Relaxed structures from a DFT study of these cases:
- an O vacancy with 2 N in place of 2 O beside it near the interface of orthorhombic Hf0.5Zr0.5O2(100) on amorphous Al2O3
- an O vacancy near the interface of orthorhombic Hf0.5Zr0.5O2(100) on amorphous Al2O3

They can include metastable forms and reference structures, such as a clean host or a free molecule. Learned potentials proposed many of the starting structures, and made any amorphous part.

A periodic cell (Al54Hf25N2O178Zr25, charge -2), relaxed in r2SCAN:
284
Lattice="11.3069 0 0 0.0483 11.343 0 0 0 24.4208" pbc="T T T"
O 7.102 3.966 0.043
O 6.188 1.603 0.083
O 3.612 8.188 0.116
O 7.521 8.691 0.117
O 4.473 10.787 0.102
O 1.375 3.412 0.164
O 4.684 4.487 0.214
O 8.611 6.118 0.155
O 10.076 10.081 0.393
O 8.975 2.179 0.505
O 11.118 6.447 0.519
O 1.8 10.991 0.528
Zr 6.412 11.109 0.949
Zr 1.901 1.655 1.143
Zr 4.133 6.394 1.06
Zr 8.858 4.255 1.155
Zr 11.092 8.316 1.237
Hf 1.069 5.069 1.428
Hf 5.533 3.05 1.458
Hf 7.539 7.212 1.505
Hf 3.243 9.739 1.465
Hf 9.865 0.618 1.555
O 3.779 1.83 1.788
O 8.158 10.95 1.959
O 10.646 4.037 2.068
O 1.541 8.601 2.067
O 5.924 6.151 2.219
O 9.433 7.92 2.413
O 0.406 1.136 2.497
O 2.793 5.637 2.532
O 5.083 10.214 2.465
O 7.302 3.412 2.558
O 6.055 1.22 2.693
O 3.858 7.998 2.723
O 1.625 3.396 2.78
O 8.364 5.671 2.789
O 10.557 10.276 2.868
O 0.369 6.407 3.092
O 7.083 8.541 3.088
O 2.635 10.945 3.116
O 9.384 1.765 3.214
O 4.866 3.933 3.214
Zr 4.342 0.648 3.731
Zr 8.789 9.658 3.717
Zr 11.143 2.89 3.792
Zr 2.109 7.437 3.798
Zr 6.582 5.131 3.875
Hf 7.551 1.848 4.081
Hf 3.065 4.087 4.123
Hf 9.879 6.368 4.078
Hf 5.319 8.663 4.088
Hf 0.794 10.899 4.107
O 3.159 2.023 4.612
O 0.932 8.861 4.64
O 7.706 11.124 4.607
O 9.995 4.336 4.651
O 5.427 6.62 4.682
O 0.131 1.279 5.129
O 2.401 5.829 5.131
O 9.207 8.094 5.079
O 4.672 10.397 5.106
O 6.927 3.533 5.186
O 5.793 1.308 5.364
O 1.303 3.553 5.406
O 8.089 5.828 5.363
O 3.545 8.135 5.37
O 10.358 10.369 5.441
O 8.83 2.018 5.824
O 4.338 4.293 5.832
O 11.121 6.563 5.804
O 6.627 8.86 5.764
O 2.075 11.086 5.822
Zr 1.931 1.789 6.426
Zr 8.744 4.086 6.426
Zr 4.216 6.374 6.42
Zr 10.99 8.635 6.427
Zr 6.499 10.908 6.398
Hf 9.961 0.608 6.748
Hf 0.964 5.148 6.74
Hf 7.761 7.423 6.699
Hf 3.243 9.707 6.746
Hf 5.485 2.878 6.757
O 6.077 6.246 7.226
O 3.774 1.715 7.274
O 10.584 3.984 7.293
O 1.525 8.588 7.288
O 8.301 10.816 7.296
O 0.438 1.11 7.735
O 2.737 5.655 7.718
O 9.511 7.941 7.741
O 7.256 3.414 7.764
O 5.033 10.211 7.76
O 6.134 1.166 8.033
O 8.454 5.67 7.965
O 3.893 7.962 7.983
O 1.609 3.391 8.059
O 10.617 10.202 8.06
O 0.381 6.294 8.438
O 7.133 8.511 8.377
O 9.387 1.784 8.47
O 4.889 3.973 8.487
O 2.656 10.815 8.483
Zr 6.63 5.171 9.021
Zr 2.111 7.403 9.036
Zr 4.379 0.582 9.056
Zr 11.104 2.856 9.071
Zr 8.781 9.699 9.137
Hf 0.803 10.781 9.336
Hf 7.603 1.876 9.433
Hf 3.1 4.016 9.388
Hf 9.892 6.39 9.354
Hf 5.385 8.58 9.397
O 5.36 6.535 9.81
O 3.183 1.975 9.93
O 0.924 8.805 9.93
O 7.699 11.221 9.928
O 10.067 4.366 9.989
O 0.178 1.179 10.312
O 2.434 5.738 10.254
O 6.998 3.606 10.358
O 9.328 8.097 10.369
O 4.736 10.33 10.41
O 8.065 5.891 10.512
O 3.52 8.069 10.635
O 5.717 1.369 10.733
O 1.294 3.483 10.72
O 10.257 10.438 10.678
O 6.905 8.94 10.855
O 8.907 2.057 11.151
O 4.343 4.226 11.238
O 11.116 6.596 11.174
O 2.118 10.929 11.185
Zr 1.863 1.558 11.54
Zr 8.607 4.181 11.658
Zr 4.096 6.295 11.66
Zr 6.49 10.865 11.694
Zr 10.976 8.761 11.765
Hf 0.788 5.061 11.899
Hf 7.905 7.446 11.962
Hf 3.359 9.52 12.119
Hf 10.011 0.631 12.21
Hf 5.3 2.727 12.266
O 5.912 6.906 12.305
O 10.432 4.155 12.681
O 8.38 10.842 12.695
O 3.378 2 12.787
O 2.321 5.938 12.753
O 0.398 1.71 12.941
O 1.47 8.56 12.85
O 5.216 9.724 12.889
O 7.096 3.335 12.974
O 8.253 5.705 13.081
O 11.178 10.457 13.135
N 9.535 8.168 13.161
O 5.981 0.883 13.261
O 3.791 7.7 13.339
Al 5.641 7.962 13.8
O 9.445 1.989 13.94
O 1.343 3.924 13.942
Al 8.329 9.453 13.901
O 2.924 10.436 13.949
Al 10.964 3.021 13.972
O 4.39 3.834 14.134
Al 2.11 7.195 14.074
Al 2.862 2.95 14.2
Al 1.218 9.951 14.241
Al 7.922 2.713 14.379
O 0.305 6.455 14.551
Al 7.676 5.73 14.746
O 5.96 6.037 14.751
Al 10.148 7.473 14.788
Al 6.332 0.319 14.89
Al 4.492 5.223 15.196
Al 4.118 9.951 15.219
O 7.75 10.531 15.245
O 1.705 8.473 15.339
O 8.095 4.134 15.419
Al 0.951 5.022 15.428
O 2.763 5.843 15.384
N 5.27 8.588 15.437
O 7.006 1.791 15.51
O 2.335 2.155 15.574
O 10.8 3.913 15.618
O 10.126 9.036 15.632
O 8.879 6.628 15.742
O 0.824 11.017 15.694
O 4.938 0.075 15.88
Al 1.721 0.939 16.555
Al 9.359 4.024 16.665
Al 11.086 10.007 16.681
O 3.161 10.053 16.721
Al 8.3 10.277 16.915
O 4.462 4.896 16.954
Al 6.108 8.204 16.961
Al 2.238 8.65 17.023
Al 7.337 1.975 17.204
O 9.087 2.357 17.275
O 1.18 5.24 17.255
O 7.869 8.651 17.387
Al 2.942 5.668 17.474
O 6.651 6.487 17.453
O 9.857 10.953 17.5
Al 4.363 11.082 17.578
Al 8.543 6.914 17.654
O 7.356 0.276 17.757
O 0.511 1.422 17.787
O 3.093 7.381 17.836
O 2.857 0.799 17.924
O 6.467 3.224 17.92
Al 5.965 4.876 17.895
O 0.763 9.19 17.91
O 8.961 5.098 18.003
O 5.348 9.465 17.975
Al 10.145 1.257 18.172
O 10.333 7.144 18.302
Al 0.226 5.853 18.621
O 5.112 0.368 19.037
Al 1.669 1.122 19.221
O 3.116 5.345 19.316
Al 0.047 8.326 19.343
Al 6.919 0.092 19.473
O 1.211 6.983 19.55
Al 5.001 9.202 19.635
O 5.869 4.949 19.669
O 7.977 6.826 19.749
O 10.173 2.088 19.776
O 1.661 2.861 19.803
O 10.835 4.723 19.78
Al 3.057 7.234 19.783
O 4.979 7.473 19.909
O 3.227 9.207 19.887
Al 9.03 5.154 19.952
O 0.549 11.219 20.033
O 8.73 0.146 20.13
O 9.839 8.913 20.166
O 8.13 3.703 20.331
Al 3.048 3.895 20.266
Al 6.309 6.464 20.343
O 6.804 1.638 20.377
O 4.446 2.856 20.351
Al 0.049 3.193 20.424
O 6.397 10.023 20.381
O 2.79 0.556 20.549
Al 4.47 1.106 20.476
Al 6.279 3.388 20.45
Al 8.583 1.96 20.656
Al 10.25 10.609 20.681
Al 2.057 10.255 20.77
O 0.831 8.949 21
Al 8.9 7.707 21.148
O 9.323 6.001 21.575
O 3.041 7.173 21.831
O 5.017 0.323 22.001
O 2.508 4.305 21.961
O 0.188 2.757 22.134
O 6.418 6.266 22.086
O 7.746 8.721 22.054
Al 6.327 10.314 22.122
O 6.216 3.537 22.273
O 8.72 2.069 22.424
Al 0.268 8.117 22.427
O 2.78 10.109 22.443
O 10.303 10.572 22.434
O 0.462 6.357 22.456
O 5.298 8.911 22.578
Al 2.121 5.909 22.662
Al 3.594 8.564 22.81
Al 1.77 2.985 22.917
O 9.866 7.992 22.925
Al 3.638 0.155 23.114
Al 6.589 7.79 23.119
Al 10.05 6.003 23.3
O 2.716 1.61 23.393
Al 7.257 2.506 23.378
Al 10.166 2.469 23.439
Al 6.041 4.991 23.403
Al 8.848 9.589 23.421
O 7.438 10.882 23.403
O 10.024 4.226 23.779
O 0.816 8.936 23.849
Al 0.249 10.681 23.835
O 11.137 1.102 24.243
O 5.908 6.695 24.336
O 2.406 5.845 24.391

A periodic cell (Al54Hf25N2O178Zr25), relaxed in r2SCAN:
284
Lattice="11.3069 0 0 0.0483 11.343 0 0 0 24.4208" pbc="T T T"
O 6.198 1.598 0.089
O 7.108 3.968 0.057
O 3.623 8.19 0.115
O 7.528 8.697 0.11
O 4.481 10.786 0.091
O 1.394 3.408 0.173
O 4.691 4.487 0.214
O 8.622 6.123 0.161
O 10.08 10.087 0.383
O 8.957 2.179 0.479
O 11.129 6.45 0.517
O 1.8 10.99 0.529
Zr 6.418 11.102 0.932
Zr 4.142 6.393 1.049
Zr 1.91 1.645 1.142
Zr 8.864 4.263 1.15
Zr 11.097 8.322 1.223
Hf 1.078 5.072 1.419
Hf 9.867 0.626 1.542
Hf 5.54 3.05 1.454
Hf 7.543 7.222 1.499
Hf 3.246 9.742 1.454
O 3.786 1.832 1.8
O 8.163 10.955 1.958
O 10.651 4.043 2.066
O 1.541 8.609 2.065
O 5.921 6.178 2.227
O 9.437 7.932 2.413
O 0.405 1.151 2.495
O 2.795 5.651 2.53
O 5.083 10.224 2.464
O 7.305 3.425 2.562
O 6.064 1.227 2.697
O 3.857 8.012 2.734
O 1.628 3.407 2.787
O 8.364 5.684 2.795
O 10.564 10.291 2.861
O 0.37 6.417 3.097
O 7.085 8.552 3.097
O 2.636 10.961 3.112
O 9.384 1.779 3.205
O 4.87 3.948 3.215
Zr 4.342 0.663 3.714
Zr 8.79 9.677 3.699
Zr 11.139 2.908 3.781
Zr 2.106 7.449 3.787
Zr 6.58 5.148 3.865
Hf 7.551 1.865 4.067
Hf 3.067 4.104 4.111
Hf 9.876 6.392 4.068
Hf 5.318 8.679 4.08
Hf 0.797 10.917 4.093
O 3.166 2.042 4.622
O 0.938 8.882 4.644
O 7.708 11.139 4.614
O 9.991 4.36 4.655
O 5.435 6.639 4.699
O 0.136 1.297 5.128
O 2.405 5.846 5.132
O 9.207 8.117 5.08
O 4.676 10.414 5.111
O 6.928 3.552 5.186
O 5.792 1.33 5.365
O 1.299 3.575 5.408
O 8.081 5.856 5.383
O 3.544 8.153 5.388
O 10.36 10.393 5.438
O 8.838 2.048 5.821
O 4.341 4.321 5.84
O 11.125 6.59 5.809
O 6.619 8.879 5.792
O 2.079 11.106 5.83
Zr 1.936 1.809 6.409
Zr 8.74 4.107 6.408
Zr 4.216 6.397 6.41
Zr 10.995 8.656 6.402
Zr 6.498 10.93 6.38
Hf 9.971 0.637 6.724
Hf 5.481 2.9 6.735
Hf 0.971 5.174 6.719
Hf 7.756 7.452 6.7
Hf 3.248 9.73 6.74
O 3.775 1.744 7.286
O 10.577 4.031 7.301
O 6.065 6.301 7.267
O 1.525 8.619 7.305
O 8.306 10.846 7.294
O 0.438 1.139 7.737
O 2.732 5.687 7.72
O 9.511 7.967 7.736
O 7.242 3.445 7.761
O 5.035 10.237 7.776
O 6.133 1.19 8.032
O 8.439 5.694 7.991
O 3.901 7.987 8.023
O 1.609 3.422 8.051
O 10.621 10.23 8.055
O 7.149 8.552 8.444
O 9.381 1.821 8.467
O 4.888 4.022 8.496
O 0.388 6.317 8.459
O 2.662 10.833 8.505
Zr 4.379 0.612 9.043
Zr 11.094 2.901 9.039
Zr 6.611 5.199 9.013
Zr 2.109 7.438 9.028
Zr 8.803 9.753 9.092
Hf 9.889 6.412 9.32
Hf 0.803 10.802 9.324
Hf 7.583 1.917 9.395
Hf 3.088 4.052 9.36
Hf 5.375 8.634 9.407
O 3.184 2.014 9.92
O 5.408 6.594 9.905
O 0.898 8.813 9.949
O 7.722 11.252 9.936
O 10.075 4.406 10.006
O 0.146 1.212 10.305
O 2.464 5.778 10.25
O 9.294 8.126 10.349
O 7.006 3.646 10.353
O 4.732 10.368 10.443
O 8.078 5.927 10.54
O 5.713 1.407 10.733
O 1.29 3.52 10.71
O 3.513 8.11 10.687
O 10.313 10.439 10.694
O 6.836 8.981 11.005
O 8.88 2.114 11.137
O 11.063 6.629 11.22
O 2.07 10.951 11.198
O 4.354 4.281 11.277
Zr 1.869 1.599 11.499
Zr 4.07 6.328 11.647
Zr 8.596 4.218 11.676
Zr 10.939 8.725 11.725
Zr 6.509 10.953 11.717
Hf 0.752 5.064 11.906
Hf 7.87 7.446 11.882
Hf 10.002 0.736 12.078
Hf 3.372 9.622 12.118
Hf 5.312 2.756 12.278
O 5.929 7.005 12.457
O 10.411 4.151 12.691
O 2.292 5.978 12.722
O 8.438 10.898 12.658
O 3.396 1.932 12.758
O 0.4 1.666 12.92
O 1.384 8.6 12.859
O 7.087 3.435 12.993
O 5.138 10.021 13.028
O 8.216 5.757 13.119
N 9.341 8.219 13.171
O 6.179 1.002 13.261
O 10.923 10.415 13.334
O 3.732 7.714 13.434
O 9.441 1.98 13.88
O 1.347 3.895 13.874
O 2.859 10.427 13.938
Al 10.964 2.99 13.961
Al 9.238 9.908 14.009
Al 2.028 7.177 14.075
Al 5.393 7.51 14.06
Al 2.829 2.861 14.166
O 4.38 3.704 14.153
Al 7.913 2.68 14.345
Al 1.192 9.906 14.28
O 0.251 6.401 14.503
Al 10.062 7.401 14.729
Al 7.659 5.639 14.788
O 5.867 5.894 14.803
Al 6.503 0.268 14.851
Al 4.318 9.961 14.991
O 8.007 10.563 15.199
Al 4.405 5.021 15.271
O 2.744 5.771 15.344
N 5.619 8.657 15.337
O 8.143 4.079 15.425
Al 0.957 4.977 15.419
O 1.635 8.412 15.353
O 7.075 1.76 15.52
O 10.196 9.048 15.504
O 2.274 2.169 15.58
O 10.826 3.854 15.606
O 8.818 6.628 15.729
O 0.831 10.979 15.713
O 5.065 0.043 15.795
Al 1.679 0.931 16.548
O 3.337 9.912 16.524
Al 9.402 3.94 16.692
Al 11.133 9.94 16.704
Al 8.329 10.261 16.93
O 4.419 4.815 17.014
Al 6.21 8.185 16.963
Al 2.313 8.629 16.984
Al 7.369 1.949 17.208
O 1.179 5.214 17.25
O 9.12 2.293 17.325
O 6.668 6.446 17.429
O 7.942 8.627 17.401
O 9.9 10.874 17.511
Al 4.409 11.005 17.474
Al 2.924 5.627 17.553
O 7.368 0.238 17.726
Al 8.577 6.88 17.688
O 0.506 1.405 17.8
O 3.14 7.343 17.808
O 2.833 0.63 17.856
O 6.501 3.224 17.87
Al 5.961 4.851 17.916
O 0.847 9.167 17.904
O 5.394 9.411 17.944
O 9.043 5.075 17.991
Al 10.152 1.175 18.258
O 10.366 7.163 18.261
Al 0.218 5.844 18.608
O 5.121 0.334 18.969
Al 1.692 1.083 19.193
Al 0.093 8.317 19.34
Al 6.933 0.076 19.439
O 3.135 5.331 19.355
O 1.24 6.962 19.522
Al 5.031 9.184 19.611
O 5.885 4.923 19.681
O 8.01 6.794 19.724
O 10.217 2.096 19.811
O 1.706 2.833 19.784
O 10.868 4.725 19.8
Al 3.085 7.226 19.797
O 5.014 7.456 19.901
O 3.255 9.184 19.86
O 8.796 0.156 20.028
Al 9.063 5.126 19.973
O 0.566 11.19 20.009
O 9.87 8.891 20.16
O 6.833 1.614 20.345
O 4.479 2.825 20.342
O 8.141 3.689 20.322
Al 3.081 3.865 20.283
Al 6.336 6.442 20.346
Al 4.497 1.07 20.428
Al 0.103 3.192 20.428
O 6.425 10.016 20.358
O 2.817 0.529 20.508
Al 6.299 3.365 20.48
Al 8.613 1.958 20.644
Al 10.275 10.589 20.668
Al 2.088 10.234 20.751
O 0.863 8.929 20.991
Al 8.925 7.696 21.146
O 9.331 5.991 21.581
O 3.06 7.168 21.825
O 5.033 0.307 21.969
O 2.539 4.294 21.966
O 7.761 8.711 22.041
O 0.225 2.765 22.14
O 6.443 6.251 22.086
Al 6.341 10.304 22.104
O 6.251 3.512 22.289
O 8.747 2.054 22.409
Al 0.287 8.112 22.422
O 2.8 10.105 22.428
O 10.31 10.57 22.419
O 0.477 6.352 22.451
O 5.314 8.903 22.566
Al 2.138 5.903 22.653
Al 3.611 8.562 22.806
Al 1.8 2.983 22.93
O 9.882 7.989 22.92
Al 3.662 0.154 23.092
Al 6.604 7.782 23.111
Al 10.067 6.003 23.3
O 2.736 1.6 23.395
Al 7.31 2.489 23.41
Al 10.189 2.472 23.421
Al 6.057 4.978 23.402
Al 8.858 9.588 23.409
O 7.448 10.881 23.386
O 10.034 4.226 23.781
O 0.826 8.942 23.842
Al 0.254 10.685 23.826
O 11.141 1.106 24.242
O 5.921 6.691 24.334
O 2.415 5.843 24.385

A periodic cell (Al54Hf25N2O178Zr25, charge +1, net moment 1 μB), relaxed in r2SCAN:
284
Lattice="11.3069 0 0 0.0483 11.343 0 0 0 24.4208" pbc="T T T"
O 7.101 3.949 0.049
O 6.191 1.581 0.086
O 3.626 8.176 0.112
O 7.521 8.681 0.106
O 4.479 10.775 0.084
O 1.391 3.388 0.175
O 4.686 4.47 0.215
O 8.616 6.108 0.16
O 10.078 10.072 0.381
O 8.963 2.167 0.492
O 11.123 6.433 0.518
O 1.791 10.97 0.538
Zr 6.42 11.079 0.912
Zr 4.138 6.378 1.044
Zr 1.906 1.623 1.137
Zr 8.859 4.249 1.142
Zr 11.095 8.308 1.216
Hf 1.073 5.055 1.415
Hf 3.243 9.728 1.446
Hf 9.866 0.609 1.538
Hf 5.535 3.033 1.452
Hf 7.54 7.209 1.494
O 3.782 1.816 1.806
O 8.159 10.938 1.96
O 10.642 4.035 2.071
O 1.539 8.592 2.063
O 5.915 6.171 2.228
O 9.432 7.919 2.411
O 0.401 1.138 2.498
O 2.789 5.637 2.53
O 5.079 10.211 2.463
O 7.298 3.413 2.561
O 6.062 1.213 2.695
O 3.854 7.998 2.736
O 1.622 3.393 2.788
O 8.358 5.671 2.799
O 10.565 10.272 2.858
O 0.365 6.404 3.102
O 7.081 8.537 3.102
O 2.633 10.946 3.114
O 9.38 1.759 3.212
O 4.867 3.935 3.216
Zr 4.338 0.651 3.702
Zr 8.785 9.665 3.688
Zr 11.129 2.897 3.773
Zr 2.1 7.436 3.779
Zr 6.575 5.136 3.857
Hf 7.544 1.852 4.057
Hf 3.06 4.093 4.102
Hf 9.869 6.381 4.062
Hf 5.312 8.667 4.073
Hf 0.793 10.906 4.084
O 3.161 2.03 4.625
O 0.935 8.871 4.646
O 7.701 11.125 4.619
O 9.983 4.348 4.66
O 5.434 6.626 4.706
O 0.133 1.286 5.131
O 2.401 5.834 5.133
O 9.2 8.106 5.08
O 4.672 10.402 5.116
O 6.924 3.541 5.188
O 5.784 1.32 5.363
O 1.289 3.566 5.407
O 8.075 5.846 5.398
O 3.54 8.14 5.393
O 10.35 10.384 5.432
O 8.832 2.041 5.825
O 4.332 4.31 5.843
O 11.118 6.581 5.814
O 6.609 8.868 5.805
O 2.073 11.094 5.835
Zr 1.933 1.8 6.394
Zr 8.735 4.095 6.401
Zr 4.213 6.383 6.403
Zr 10.988 8.646 6.387
Zr 6.493 10.921 6.367
Hf 9.973 0.63 6.71
Hf 5.479 2.892 6.725
Hf 0.964 5.165 6.707
Hf 7.746 7.442 6.702
Hf 3.245 9.719 6.73
O 3.771 1.738 7.291
O 10.567 4.03 7.305
O 6.056 6.293 7.283
O 1.521 8.605 7.304
O 8.301 10.843 7.298
O 0.436 1.13 7.741
O 2.721 5.68 7.724
O 9.503 7.96 7.736
O 7.237 3.437 7.77
O 5.031 10.228 7.793
O 6.129 1.18 8.028
O 1.599 3.413 8.043
O 8.42 5.692 8.025
O 3.896 7.98 8.034
O 10.624 10.222 8.046
O 9.379 1.805 8.471
O 4.883 4.021 8.496
O 0.378 6.307 8.474
O 7.146 8.554 8.468
O 2.662 10.822 8.51
Zr 4.368 0.616 9.033
Zr 11.088 2.895 9.028
Zr 6.598 5.185 9.021
Zr 2.094 7.44 9.016
Zr 8.812 9.757 9.064
Hf 3.071 4.056 9.336
Hf 9.883 6.397 9.321
Hf 0.801 10.816 9.309
Hf 7.574 1.908 9.377
Hf 5.36 8.65 9.391
O 3.175 2.018 9.915
O 5.423 6.609 9.915
O 0.892 8.816 9.947
O 10.047 4.387 9.994
O 7.717 11.242 9.951
O 0.145 1.218 10.31
O 2.46 5.783 10.254
O 9.283 8.122 10.339
O 6.991 3.623 10.374
O 4.728 10.375 10.483
O 8.076 5.893 10.622
O 5.713 1.403 10.717
O 1.286 3.531 10.713
O 3.52 8.112 10.704
O 10.308 10.443 10.687
O 6.811 8.99 11.045
O 8.875 2.109 11.14
O 4.359 4.299 11.241
O 2.063 10.962 11.187
O 11.045 6.625 11.255
Zr 1.863 1.615 11.497
Zr 4.086 6.316 11.616
Zr 8.633 4.166 11.672
Zr 10.953 8.747 11.716
Zr 6.523 10.976 11.718
Hf 7.876 7.493 11.842
Hf 0.792 5.085 11.923
Hf 9.999 0.716 12.083
Hf 3.353 9.643 12.094
Hf 5.338 2.789 12.232
O 5.979 6.956 12.471
O 3.423 1.946 12.727
O 10.436 4.134 12.662
O 2.353 5.991 12.716
O 8.438 10.909 12.673
O 1.416 8.607 12.814
O 0.395 1.632 12.934
O 7.089 3.532 13.011
N 9.329 8.256 13.143
O 5.147 10.009 13.12
O 6.169 1.058 13.236
O 8.436 5.839 13.328
O 10.916 10.382 13.335
O 3.736 7.772 13.511
O 1.365 3.864 13.849
O 9.417 2.008 13.861
Al 10.964 2.975 13.94
O 2.81 10.47 13.898
Al 1.995 7.193 14.041
Al 5.4 7.522 14.004
Al 2.863 2.859 14.144
O 4.389 3.747 14.114
Al 9.197 9.89 14.064
Al 9.797 6.837 14.24
Al 7.888 2.696 14.348
O 0.211 6.285 14.304
Al 1.159 9.924 14.276
Al 6.432 0.301 14.831
O 5.8 5.952 14.825
Al 7.567 5.636 14.92
Al 4.263 10.012 14.904
O 7.757 10.443 15.13
Al 4.34 5.038 15.258
O 2.692 5.794 15.303
O 1.493 8.398 15.319
Al 0.961 4.959 15.389
N 5.64 8.655 15.374
O 7.082 1.74 15.514
O 8.094 4.072 15.463
O 2.355 2.216 15.6
O 10.806 3.864 15.566
O 8.83 6.628 15.728
O 9.91 9.448 15.688
O 0.866 11.019 15.715
O 4.998 0.037 15.764
O 3.364 9.777 16.439
Al 1.708 0.979 16.536
Al 9.395 3.942 16.684
Al 11.141 10.056 16.762
Al 8.497 10.188 16.803
Al 2.251 8.575 16.943
O 4.39 4.811 16.995
Al 6.283 8.167 17.066
Al 7.381 1.893 17.213
O 1.163 5.19 17.23
O 9.131 2.3 17.295
O 6.683 6.401 17.365
O 7.963 8.612 17.441
Al 4.393 10.925 17.449
Al 2.9 5.593 17.595
O 7.436 0.167 17.677
Al 8.647 6.879 17.674
O 9.952 10.943 17.682
O 2.811 0.512 17.825
O 0.564 1.491 17.791
O 6.501 3.195 17.824
O 3.11 7.312 17.776
Al 5.947 4.811 17.895
O 0.844 9.165 17.895
O 5.35 9.347 17.938
O 9.068 5.072 17.984
Al 10.212 1.256 18.225
O 10.386 7.15 18.271
Al 0.209 5.813 18.611
O 5.143 0.299 18.898
Al 1.724 1.051 19.196
Al 0.105 8.303 19.34
Al 6.97 0.015 19.392
O 3.129 5.3 19.37
O 1.243 6.932 19.514
Al 5.013 9.149 19.622
O 5.891 4.9 19.654
O 8.005 6.771 19.712
O 10.196 2.045 19.821
O 1.708 2.794 19.811
O 10.864 4.68 19.796
Al 3.075 7.204 19.812
O 5.011 7.415 19.873
O 3.248 9.146 19.86
Al 9.057 5.096 19.979
O 0.591 11.186 20.017
O 8.721 0.1 20.164
O 9.882 8.872 20.161
O 6.794 1.588 20.29
O 4.481 2.802 20.318
O 8.136 3.651 20.31
Al 3.079 3.832 20.303
Al 6.336 6.413 20.342
O 6.406 9.981 20.33
Al 4.567 1.042 20.386
Al 0.094 3.147 20.435
O 2.876 0.491 20.473
Al 6.293 3.344 20.465
Al 8.58 1.904 20.657
Al 2.098 10.22 20.749
Al 10.27 10.583 20.658
O 0.879 8.906 20.982
Al 8.923 7.682 21.135
O 9.327 5.974 21.574
O 3.065 7.147 21.824
O 5.064 0.289 21.953
O 2.536 4.274 21.976
O 7.758 8.701 22.031
O 0.214 2.738 22.146
O 6.441 6.231 22.079
Al 6.369 10.276 22.079
O 6.234 3.497 22.276
O 8.727 2.045 22.418
O 0.473 6.343 22.447
Al 0.28 8.106 22.415
O 2.807 10.095 22.424
O 10.336 10.542 22.414
O 5.316 8.886 22.549
Al 2.131 5.888 22.654
Al 3.613 8.549 22.802
Al 1.793 2.959 22.931
O 9.875 7.971 22.92
Al 3.686 0.147 23.067
Al 6.6 7.765 23.106
Al 10.065 5.99 23.295
O 2.735 1.577 23.39
Al 7.285 2.478 23.397
Al 10.177 2.454 23.426
Al 6.048 4.963 23.397
Al 8.865 9.573 23.402
O 7.454 10.863 23.384
O 10.031 4.212 23.78
O 0.828 8.922 23.841
Al 0.259 10.668 23.822
O 11.139 1.089 24.244
O 5.916 6.672 24.327
O 2.409 5.83 24.386
